Computed values

* solid C2H9B3Cl2N4 (SMILES CN(C)B1NB(Cl)NB(Cl)N1), molecular crystal, space group P-1, 4 formula units per primitive cell: r2SCAN-D4//rev-vdW-DF2 (remark: the same calculation in rev-vdW-DF2 missed its lab check on differences between like compounds; melting and decomposition are ignored; a very soft mode may overstate the entropy and pressure) decimal logarithm of the saturated vapour pressure in Pa at 25 °C 0.4, decimal logarithm of the saturated vapour pressure in Pa at 50 °C 1.6, decimal logarithm of the saturated vapour pressure in Pa at 100 °C 3.5, decimal logarithm of the saturated vapour pressure in Pa at 150 °C 4.9, T_subl at p_sat = 1 Torr 336 K
* solid Ca(dme)(C5H5)2, molecular crystal, space group Fdd2, 2 formula units per primitive cell: rev-vdW-DF2 (remark: this method missed its lab check on differences between like compounds; melting and decomposition are ignored; this method overstates metal-organics' vapor pressures, on average over tenfold; this functional's sublimation energies depend on the pseudopotentials) decimal logarithm of the saturated vapour pressure in Pa at 25 °C -6.3, decimal logarithm of the saturated vapour pressure in Pa at 150 °C 0.5, decimal logarithm of the saturated vapour pressure in Pa at 200 °C 2.2, decimal logarithm of the saturated vapour pressure in Pa at 250 °C 3.5, T_subl at p_sat = 1 Torr 472 K